Calculated properties

α-Al$_{2}$O$_{3}$, $\mathrm{N_{O}}$ center, total magnetic moment 0 μB for q = +3 and 1 μB for q = +2 by DFT (r2SCAN) (remark: it has rearranged away from the named sites; one charge would lose its carrier to a band; from an extrapolated curve; such barriers missed their lab check, and real ones can be far lower) => classical barrier for electron capture at charge state +3 (configuration-coordinate diagram) 0.40 eV
monoclinic HfO$_{2}$, $\mathrm{V_{O}}$–$\mathrm{Ba_{Hf}}$ center, 3-fold Hf-coordinated O site, mean distance 2.08 Å, total magnetic moment 1 μB for q = +1 and 0 μB for q = 0 by DD-r²SCAN (remark: one charge is never the lowest (negative U); the host also self-traps holes; from an extrapolated curve; such barriers missed their lab check, and real ones can be far lower) => E$_{b}$,p (classical, CC diagram, q = 0 before capture) 0.00 eV, hole capture barrier from Marcus theory (initial charge state 0) 0.00 eV
4H-SiC (space group P6$_{3}$mc), $\mathrm{F_{i}}$–$\mathrm{Al_{Si}}$ center, at the h site of Si, total magnetic moment 0 μ_B for q = 0 and 1 μ_B for q = -1, metastable configuration for q = 0 by DD-r²SCAN (remark: a lower electronic state was found; one charge is never the lowest (negative U); one vibration describes it poorly; from an extrapolated curve; such barriers missed their lab check, and real ones can be far lower) => classical barrier for electron capture at charge state 0 (configuration-coordinate diagram) 0.84 eV